First-principles data

Task: estimate the transition-state theory on optB88-vdW//r2SCAN+rVV10 result for the reaction O-H* + Ru(tmm)(CO)3 → O-Ru(CO)3(tmm·H)* (Ru(tmm)(CO)3 = tricarbonyl(trimethylenemethane)ruthenium) at a full inhibitor layer of tris(dimethylamino)(methyl)silane (bound by SiMe(NMe2)3 + H* → SiC5H15N2* + C2H7N; 1.4 per nm²), less one molecule per cell, on amorphous SiO2 surface bearing 4.1 OH groups per nm² (1.45 nm² cell, gas at 10 Pa) (remark: not checked against measurements; one patch of a glass that a learned potential made; the slab has a lower form; with estimated vibrations).
Answer: k_B T² d ln k/dT for the reaction from the adsorbed state at 250 °C 0.91 eV, base-10 logarithm of the unimolecular rate constant from the adsorbed state in s⁻¹ at 250 °C 3.5, base-10 logarithm of the reverse rate coefficient in s⁻¹ at 250 °C -0.5 and lg(r_f / s⁻¹) per site, reverse reaction excluded, T = 250 °C -1.5

Task: estimate the transition-state theory on r2SCAN+rVV10 result for the reaction N-H* + SnCl4 → N-SnCl3* + HCl on a-Si3N4 with 4.3 NH2/nm² and 4.3 NH/nm² (1.16 nm² cell, gas at 10 Pa) (remark: this method missed its lab check on sticking probabilities; its edge-sharing tetrahedra may be unusually reactive; one patch of a glass that a learned potential made; the saddle may be that of another motion; the slab has a lower form).
Answer: k_B T² d ln k/dT for the reaction from the adsorbed state at 250 °C 0.67 eV, log₁₀ of the Arrhenius prefactor for the surface reaction starting from the adsorbed state, in s⁻¹, at 250 °C 13.5, base-10 logarithm of the unimolecular rate constant from the adsorbed state in s⁻¹ at 250 °C 7.0, base-10 logarithm of the reverse rate coefficient in s⁻¹ at 250 °C 12.7 and log10 of the reaction probability per surface collision at 250 °C 0.0